Calculated properties

| compound | symmetry | functional | enthalpy of formation [eV per atom] |
|---|---|---|---|
| VNi14As | #123 | r2SCAN | -0.05 |
| RaNiF4 | #36 | r2SCAN+U | -3.23 |
| Sr2NiPdP2 | P-6m2 | r2SCAN | -1.01 |
| Heusler Ni2ZrIn | #225 | r2SCAN | -0.44 |
| ordered RhTeI0.5Br0.5 | #8 | r2SCAN+rVV10 | -0.47 |
| Na2NpCl5 | #63 | r2SCAN+rVV10 | -2.23 |
| LaAgSn2Te4 | #10 | r2SCAN+rVV10 | -0.66 |
| CaMg3GeN4 | #8 | r2SCAN | -0.85 |
| Zr2FeCo3 | #194 | r2SCAN | -0.22 |
| CoRh2TiO6 | #146 | r2SCAN+U | -1.73 |
| PdTeI6 | C2/m | r2SCAN+rVV10 | -0.10 |
| Zr2InGa2 | #127 | r2SCAN | -0.58 |
| Sc5Ni2Ag | I4/mcm | r2SCAN | -0.31 |
| ordered AuGaSe1.5S0.5 | #5 | r2SCAN | -0.42 |
| ScHfGa2 | P4/mmm | r2SCAN | -0.54 |
| Ca2CuZn3Ga4 | P-4m2 | r2SCAN | -0.37 |
| Ti5V(PO4)6 | #1 | r2SCAN+U | -2.78 |
| YScAu4 | #123 | r2SCAN | -0.88 |
| ordered Li2Sn0.5Si0.5O3 | #5 | r2SCAN | -2.33 |
| La2RhIr3 | #166 | r2SCAN | -0.77 |
| Sr2LaPaN4 | #10 | r2SCAN | -1.48 |
| Ba6TeS5 | #12 | r2SCAN+rVV10 | -2.37 |
| Ca2CuGe3 | #25 | r2SCAN | -0.55 |
| Cs2NpBr8 | C2/m | r2SCAN+rVV10 | -1.49 |